First-principles data

[MACE-MPA-0 (machine-learned potential)] Sr2LaNbO6 (space group P4/mmm, no. 123): formation enthalpy = -2.85 eV per atom
[PBEsol] CaCdS2O8 (space group Amm2, no. 38): formation enthalpy = -1.89 eV per atom
[rVV10] ScB3N4 (space group P-6m2, no. 187): formation enthalpy = 0.15 eV per atom
[PET-OMat-S (machine-learned potential)] GaInAsBi (space group Pmm2): formation enthalpy = -0.07 eV per atom
[vdW-DF-C09] ordered Na0.5Li0.5NbO3 (space group R3, no. 146) (remark: doubtful: it includes the strain energy of another functional's geometry): formation enthalpy = -2.73 eV per atom
[LDA] WMoTe4 (space group P-6m2): formation enthalpy = -0.15 eV per atom
[PBE+D3(BJ)] MoWSe4 (space group P-6m2): formation enthalpy = -0.62 eV per atom
[PBE] Lu2GaAlO6 (space group Cm): formation enthalpy = -2.81 eV per atom